Calculated properties

rev-vdW-DF2 gives the activated complex for sulfur diffusion into the (0001) face of ruthenium (θ = 1.7 S atoms nm⁻², between the preferred surface site and the preferred subsurface site 2.15–4.3 Å deep) (remark: the saddle leads to a state with a displaced host atom) a z(S) − z(top atoms of clean surface) of -2.82 Å and a shortest S–Ru distance of 2.11 Å. r²SCAN + T-matrix and Boltzmann transport gives gold on the zinc site in indium gallium zinc oxide in #160 (ordered host, 1×10²⁰ defects per cm³ in charge state +1, excluding free-carrier scattering) (remark: this method missed its lab check on dopants that give free carriers; the real, disordered material conducts heat much less well) a mean phonon-defect scattering rate at 1.5 THz (mass perturbation only) of 5.2 ns⁻¹. HISS predicts that an N vacancy plus H close to the interface between Al2O3 and the (0001) face of GaN (4.1 Å deep in GaN, interface 1, Ga-face (0001) GaN/Al2O3) (remark: one site in one model; the passivant doesn't stay bonded at the defect; its depth differs with its charge; not checked against measurements) has an E_bind of H (isolated-atom reference, positive = stable against loss of the atom), same charge +3 with and without the atom of 1.87 eV and a binding energy relative to an isolated H atom (positive if bound) with the Fermi level at the valence band maximum of GaN of 2.68 eV. r²SCAN-D4//ωB97X-D3(BJ) gives gaseous CoCp(CO)(NMe3) (name: carbonyl(cyclopentadienyl)(trimethylamine)cobalt) (remark: not checked against measurements; a ground state's spin is unsure) an ionisation energy (vertical) of 5.98 eV, an adiabatic IE of 5.58 eV and an adiabatic electron affinity (AEA) with the anion as a loose complex of fragments of 0.69 eV. DD-PBE0 on HSE06 geometries gives phosphorus on the silicon site next to fluorine on the oxygen site in zircon-type hafnium orthosilicate (charge -1, spin 1/2, about C1 symmetry, nucleus: O with 1 P at 1.78 Å and 2 Hf at 2.04 to 2.08 Å, 1.78 Å from the atom with the most spin) (remark: this charge is never the stable one; the sign means little, as η is near 1) a ¹⁷O C_Q of -3.02 MHz. PW6B95-D3(BJ)//ωB97X-D3(BJ) gives gas-phase ligand exchange between SiCl3CH3 and Al(CH3)3 to form SiCl2(CH3)2 and Al(CH3)2Cl (remark: not checked against measurements) an enthalpic barrier at 298 K from infinitely separated reactants along the singlet reaction path of 68.5 kJ/mol. As measured, Si (Fd-3m) has a defect level below the conduction band of 0.35 eV (for Tc, donor). HISS predicts that a technetium substitutional in silicon (spin magnetic moments of 2 and 1 μB in charge states +1 and 0, respectively) (remark: this method missed its lab check) has a (1+/0) level relative to the valence band maximum of 0.28 eV and a donor ionization energy (1+/0) of 1.14 eV. PBEsol ΔSCF on r²SCAN+rVV10 geometries gives an N atom (in C3H8N; bonded to 2 C, and to 2 Si of the surface) of the adsorbed product of the step Hf(NEtMe)4 → Hf(NEtMe)3* + NEtMe* on bare α-quartz SiO2(0001) surface closed by Si–O–Si bridges (at a coverage of 0.70/nm²) (remark: not checked against measurements; the product may have lower forms) a N 1s BE shift with respect to N attached to 2 C and one Hf in gas-phase tetrakis(ethylmethylamino)hafnium of 3.38 eV. RPBE gives grain boundary diffusion of Sb along the Σ5 (310)[001] symmetric tilt grain boundary in fcc Rh (remark: the same calculation in r2SCAN missed its lab check; may depend on the cell's width) a Sb interstitial/interstitialcy migration energy, [001] direction of 0.46 eV. rev-vdW-DF2 gives CH3CHI on Mo(110) precovered with 1.7 ethylbenzene molecules per nm² (1.75 nm² cell, PhEt: ethylbenzene) (remark: an adsorbed state may be short-lived; the search may have missed a lower arrangement of the layer) a shortest interfacial I–Mo bond, adsorbate I to surface Mo of 2.80 Å, a longest carbon-hydrogen bond length in the adsorbate of 1.11 Å, a C–C bond length in the adsorbate of 1.51 Å and a d_C–I of the adsorbed species of 2.24 Å. HSE06 predicts that Si on Al's site next to a vacancy of Al in α-Al2O3 in R-3c (charge -1, spin 1/2, about C1 symmetry, nucleus: Si with 6 O at 1.75 to 1.88 Å, part of the defect, 7.92 Å from the atom with the most spin) (remark: the isotropic part lacks core polarization) has a ²⁹Si HFC A_xx (principal value of smallest magnitude) of 0.00 MHz, a ²⁹Si principal hyperfine coupling constant (intermediate in magnitude) of 0.28 MHz and a ²⁹Si A-tensor eigenvalue of greatest magnitude of 0.30 MHz. DD-RSH-CAM predicts that calcium on the silicon site in zircon-type ZrSiO4 (remark: this charge state isn't settled) has a Ca–O nearest-neighbour bond length for charge +4 of 2.19 Å, an off-centre displacement of the Ca atom at charge +4 of 1.67 Å, a Ca–O nearest-neighbour bond length for charge +3 of 2.09 Å, an off-centre displacement of the Ca atom at charge +3 of 1.43 Å, a Ca–O nearest-neighbour bond length for charge +1 of 2.03 Å and an off-centre displacement of the Ca atom at charge +1 of 1.36 Å.